## GaF2I···AlFI2 product complex formed by gas-phase ligand exchange between GaF3 and AlI3, multiplicity = 1
r²SCAN-D4//ωB97X-D3(BJ) results
remark: not checked against measurements
enthalpy at 298 K with respect to the infinitely separated reactants: -270.8 kJ mol⁻¹

## Ti–O bond cleavage in Ti(OH)3-OTi(OH)3 (a cluster model of TiO2) by HF2⁻ in aqueous solution, 1 M etchant, 3 more waters treated explicitly, bond from the metal to the incoming group forms first
ωB97M-V/C-PCM//B3LYP-D4 results
remark: this method missed its lab check; the metal has fewer neighbors than in many solids, so may react far more easily than its film; the metal may hold too few waters; ωB97M-V's barriers on metals are below measured ones; forms with a further bridge, which can be much lower, were left out
Gibbs free energy of activation ΔG‡ at 25 °C for the greatest climb from the reactants or any previously reached minimum: 49.0 kJ mol⁻¹
log10 of the reaction rate per bond in 1/s from the Eyring equation at 25 °C with 1 M etchant: 4.2

## copper (Cu) [Fm-3m, #225], under uniaxial tension along [100], all other stress components relaxed
r2SCAN meta-GGA results
spacing of the Cu-Cu neighbours stretched most by the load at 0% strain in tension: 2.527 Å
spacing of the Cu-Cu neighbours stretched most by the load at 1% strain in tension: 2.534 Å
spacing of the Cu-Cu neighbours stretched most by the load at 2.5% strain in tension: 2.546 Å
spacing of the Cu-Cu neighbours stretched most by the load at 5% strain in tension: 2.568 Å
spacing of the Cu-Cu neighbours stretched most by the load at 7.5% strain in tension: 2.592 Å

## Ru(0001) surface covered by a quarter monolayer of oxygen on hcp sites in a (2×2) pattern, reaction HfCl4 → HfCl3* + Cl*, 1.01 nm² supercell
r²SCAN+rVV10 results
remark: this method missed its lab check on barriers
activation barrier from the adsorbed state: 0.51 eV
apparent barrier (transition state vs. separated reactants): -2.31 eV

## gas-phase dissociative electron attachment e⁻ + ZnCl2(OMe2) → ZnCl2⁻ + Me2O
ωB97M-V//ωB97X-D3(BJ) results
remark: not checked against measurements
thermodynamic threshold (T = 0 K): -0.37 eV

## InAl7N8 [Cm], Cd on In's site, an ordered alloy
DD-RSH-CAM results
distance between Cd and its nearest neighbor N in the +2 charge state: 2.15 Å
off-center displacement of Cd (charge state +2): 0.02 Å
distance between Cd and its nearest neighbor N in the +1 charge state: 2.07 Å
off-center displacement of Cd (charge state +1): 0.09 Å
distance between Cd and its nearest neighbor N in the 0 charge state: 2.12 Å
off-center displacement of Cd (charge state 0): 0.09 Å

## silicon (space group Fd-3m) with a substitutional tellurium concentration of 1.5×10²¹ atoms/cm³ (3.12 at.%), periodic charge-neutral doping, pristine r2SCAN lattice constants, SOC not included
TASK on r²SCAN geometries results
remark: the same calculation in HSE06 missed its lab check; the mass is rough, as the band is strongly mixed
m*e,opt: 0.373 m0
plasma energy Ep without background dielectric screening: 3.38 eV

## Zn5 cluster adsorbed on the clean (-111) surface of monoclinic HfO2, before reaction with the surface
DFT (PBEsol) results
remark: the same calculation in r2SCAN+rVV10 missed its lab check; the flat form isn't level
energy of the heaped or upright form less the flat-lying form: -0.24 eV

## tBuCOOH adsorbed on bare Mo(110), 0.89 intact molecules per nm²
r²SCAN+rVV10 results
remark: this method missed its lab check
Ead (negative values indicate attraction to the surface): -2.17 eV

## gaseous Mo(NtBu)2Br⁺, singlet, cation of: bromobis(tert-butylimido)molybdenum
ωB97X-D3(BJ) results
center-to-ligand Mo-N separation: 1.691 Å
Mo–Br interatomic distance: 2.374 Å
bond angle ∠(Br–Mo–N): 104 °
θ(N–Mo–N): 109 °

## S at the coincidence interface of Rh(111) with N-terminated wurtzite AlN(000-1), one solute atom per 0.75 nm², matched at 4:3 surface cells, rotated by 30°, AlN strained by -0.1% and -0.1%
r2SCAN meta-GGA results
remark: not checked against measurements; an idealized interface, with no sites tried inside the AlN; includes a transfer of charge that parted faces wouldn't have
ΔE_seg (free surface) for a solute moving from a bulk Rh substitutional site onto the AlN fracture surface, negative if bound: -2.03 eV

## β-gallium(III) oxide, N interstitial defect (N_i), total magnetic moment 2 μB for q = +1 and 1 μB for q = 0, metastable configuration at q = +1
DD-r²SCAN + one-dimensional multiphonon theory with HSE06 coupling results
remark: the host also self-traps holes; such values missed their lab check badly, and real capture can be far faster
hole trapping cross-section at room temperature, direct multiphonon mechanism, trap charge 0 before capture: 9e-20 cm²

## non-crystalline In–Ga–Zn oxide with [In]:[Ga]:[Zn] = 3:1:2, In atom (bonded to 5 O; 3.70 Å from the defect) at an O vacancy (charge 0; the missing O was bonded to 2 In and 1 Ga; nearest metals In at 1.7 Å, In at 1.9 Å, Ga at 2.3 Å, In at 3.3 Å and In at 3.7 Å)
HSE06 on r²SCAN geometries results
remark: such values missed their lab check, which had only other elements; a learned potential made the glass; it may ionize in a larger cell
indium-115 quadrupolar coupling C_Q: -205 MHz

## D022 Al3Nb [I4/mmm], D022 structure
r2SCAN meta-GGA results
remark: not checked against measurements
combined area of the spin-up and spin-down Fermi surfaces: 3.94 Å⁻²
average Fermi velocity: 4.25 ×10⁵ m/s
density of states at the Fermi level: 0.143 states/(eV atom)

## AlCl3 adsorbed on hydroxylated monoclinic ZrO2(001), with 7.5 bridging OH per nm², coverage 0.93 per nm², intact
ωB97M-V//r²SCAN+rVV10 results
remark: not checked against measurements; counts from the monomer, though the vapour can be largely dimers
Ead (negative values indicate attraction to the surface): -2.92 eV

## the gas-phase dissociative ionization e⁻ + GeCl4(NH3) → GeCl3(NH3) + Cl⁺ + 2 e⁻
ωB97M-V//ωB97X-D3(BJ) results
remark: not checked against measurements
thermodynamic threshold (T = 0 K): 16.36 eV